{"formula": "methylated amorphous SiO2 (a model of SiOCH), with 2.8 Si-CH3 and 1.4 OH per nm²", "case": "reaction O-H* + Ru(EtCp)2 → O-Ru(EtCp)* + EtCpH (Ru(EtCp)2 = bis(ethylcyclopentadienyl)ruthenium) at a full inhibitor layer of HCOOH (bound by HCOOH + OH* → CHO2* + H2O; 1.4 per nm²), less one molecule per cell,, 1.45 nm² cell, gas at 10 Pa", "xc": "transition-state theory on r2SCAN+rVV10", "remark": "not checked against measurements; one patch of a glass that a learned potential made; the slab may have a lower form; with estimated vibrations", "base-10 logarithm of the per-site net rate in s⁻¹ at 150 °C, assuming no competing reactions": -25.4, "base-10 logarithm of the per-site net rate in s⁻¹ at 250 °C, assuming no competing reactions": -19.7, "base-10 logarithm of the per-site net rate in s⁻¹ at 350 °C, assuming no competing reactions": -16.1}
{"formula": "Ru(0001) (clean surface)", "case": "reaction Ru(dmbd)(CO)3 → Ru(dmbd)(CO)2* + CO* (Ru(dmbd)(CO)3 = tricarbonyl(2,3-dimethylbutadiene)ruthenium) at a full inhibitor layer of pyridine (bound by pyridine → pyridine*; 2.5 per nm²), 1.57 nm² cell, gas at 10 Pa", "xc": "transition-state theory on r2SCAN+rVV10", "remark": "not checked against measurements; from a constrained structure, not a true saddle; other bonds change too; the inhibitors move aside, over an unknown barrier; the rate leaves out the wait in a deeper state, so may be far too fast; the top may be a constrained point on the way into the layer; with estimated vibrations", "base-10 logarithm of the per-site net rate in s⁻¹ at 150 °C, assuming no competing reactions": -17.6, "base-10 logarithm of the per-site net rate in s⁻¹ at 250 °C, assuming no competing reactions": -14.8, "base-10 logarithm of the per-site net rate in s⁻¹ at 350 °C, assuming no competing reactions": -12.8}